Simulation summary

Compound; Space group; System; Method; Remark; Result
adsorbate-free Ru(0001); -; "F atom (in F5Mo; bonded to Mo) of the adsorbed product of the step MoF6 → MoF5* + F*, coverage 0.99 per nm²"; PBEsol ΔSCF on r²SCAN+rVV10 geometries; "not checked against measurements; the product may have lower forms"; core-level F 1s binding-energy shift (relative to F bonded to Mo in gaseous MoF6, after adding the adsorbate-free surface's work function) -3.94 eV
bare m-HfO2(-111) surface; -; "F atom (bonded to W, and to Hf of the surface; one of 2 alike) of intact adsorbed WF6, coverage 0.76 per nm²"; HSE06 ΔSCF on r²SCAN+rVV10 geometries; "not checked against measurements; at best metastable, as a reacted form is lower"; core-level F 1s binding-energy shift (relative to F bonded to W in gaseous WF6) -3.23 eV
dried amorphous SiO2, with strained, exposed Si and 1.4 free OH per nm²; -; F atom (bonded to Hf, and to Si of the surface) of intact adsorbed HfF4, coverage 0.69 per nm²; PBEsol ΔSCF on r²SCAN+rVV10 geometries; "not checked against measurements; one small patch, and a learned potential made the glass; the surface is metastable, as it has a lower form; partly dissociated, with a bond stretched by over 18%; at best metastable, as a reacted form is lower"; core-level F 1s binding-energy shift (relative to F bonded to Hf in gaseous HfF4) 0.07 eV
Si(111):H with a single H on every topmost Si atom; -; "F atom (bonded to Si of the surface; one of 2 alike) of reacted F2 (split into 2 × F (on Si)), coverage 0.87 per nm²"; PBEsol ΔSCF on r²SCAN+rVV10 geometries; "not checked against measurements; other products may be lower"; core-level F 1s binding-energy shift (relative to F bonded to F in gaseous F2) -6.66 eV
wurtzite ZnO; -; F_O-Mg_Zn complex, charge +1, atom: F with 1 Mg at 1.97 Å and 3 Zn at 2.21 to 2.27 Å, part of the defect; HSE06 ΔSCF on r²SCAN geometries; such values missed their lab check, which had only other elements; core-level F 1s binding-energy shift (relative to F on O's site at charge +1) 0.36 eV
pristine (010) facet of Pnma NiSi (smallest lattice constant b); -; "F atom (bonded to Mo, and to Si of the surface; one of 2 alike) of intact adsorbed MoF6, coverage 0.89 per nm²"; PBEsol ΔSCF on r²SCAN+rVV10 geometries; "not checked against measurements; the thin slab distorts; the surface is metastable, as it has a lower form; partly dissociated, with a bond stretched by over 18%; at best metastable, as a reacted form is lower"; core-level F 1s binding-energy shift (relative to F bonded to Mo in gaseous MoF6, after adding the adsorbate-free surface's work function) -2.36 eV
bare RuAl(110); -; F atom (bonded to Al and Ru of the surface) of reacted SiF4 (split into F3Si (on Ru) and F (on Al and Ru)), coverage 1.00 per nm²; r²SCAN ΔSCF on r²SCAN+rVV10 geometries; "not checked against measurements; other products may be lower"; "core-level F 1s binding-energy shift (relative to F bonded to Si in gaseous SiF4, after adding the adsorbate-free surface's work function) -5.57 eV; initial-state part of the F 1s shift (relative to F bonded to Si in gaseous SiF4, after adding the adsorbate-free surface's work function) -1.11 eV; final-state (screening) part of the F 1s shift (relative to F bonded to Si in gaseous SiF4, after adding the adsorbate-free surface's work function) -4.46 eV"
clean amorphous InGaZnO4; -; "F atom (bonded to C; F-C 1.34 Å; one of 3 alike) of intact adsorbed hexafluoroacetylacetone (enol), coverage 0.86 per nm²"; HSE06 ΔSCF on r²SCAN+rVV10 geometries; "not checked against measurements; one small patch, and a learned potential made the glass; at best metastable, as a reacted form is lower; a bond of the surface opens"; core-level F 1s binding-energy shift (relative to F bonded to C in gaseous Hhfac, 1.34 Å from its heavy neighbour) -1.02 eV
adsorbate-free Ir(111); -; "F atom (bonded to Ir of the surface; one of 2 alike) of reacted XeF2 (split into Xe (on Ir) and 2 × F (on Ir)), coverage 0.98 per nm²"; PBEsol ΔSCF on r²SCAN+rVV10 geometries; "not checked against measurements; other products may be lower"; core-level F 1s binding-energy shift (relative to F bonded to Xe in gaseous XeF2, after adding the adsorbate-free surface's work function) -3.77 eV
monoclinic ZrO2; P21/c; F_O-F_i complex, charge 0, on the O site with 3 Zr at 2.05 to 2.16 Å, atom: F with 3 Zr at 2.20 to 2.35 Å, 1 F at 2.24 Å and 5 O at 2.39 to 2.63 Å, part of the defect; PBEsol ΔSCF on r²SCAN geometries; such values missed their lab check, which had only other elements; core-level F 1s binding-energy shift (relative to F on O's site at charge +1) -0.98 eV
wurtzite GaN; -; B_Ga-F_i complex, charge -1, atom: F with 1 B at 1.37 Å, part of the defect; PBEsol ΔSCF on r²SCAN geometries; such values missed their lab check, which had only other elements; core-level F 1s binding-energy shift (relative to F on N's site at charge +2) -2.12 eV
clean C54-TiSi2(001); -; F atom (bonded to C, and to Ti of the surface) of intact adsorbed CHF3, coverage 0.64 per nm²; r²SCAN ΔSCF on r²SCAN+rVV10 geometries; "not checked against measurements; the thin slab distorts; the surface is metastable, as it has a lower form"; "core-level F 1s binding-energy shift (relative to F bonded to C in gaseous CHF3, after adding the adsorbate-free surface's work function) -1.92 eV; initial-state part of the F 1s shift (relative to F bonded to C in gaseous CHF3, after adding the adsorbate-free surface's work function) 1.02 eV; final-state (screening) part of the F 1s shift (relative to F bonded to C in gaseous CHF3, after adding the adsorbate-free surface's work function) -2.94 eV"